Simulation summary

Crystal  Space group  Case  Theory  Vacuum work function [eV]
Ta$_{4}$Cu$_{3}$  No. 191  (11$\bar{2}$1) face  r2SCAN meta-GGA  4.2
In$_{4}$Se$_{3}$S$_{2}$  No. 12  (1 0 0) face  r2SCAN+rVV10  5.0
YB  No. 166  (0001) face  r2SCAN meta-GGA  3.7
Sc$_{8}$C$_{5}$  No. 12  (3 1 $\bar{2}$) face  r2SCAN+rVV10  3.1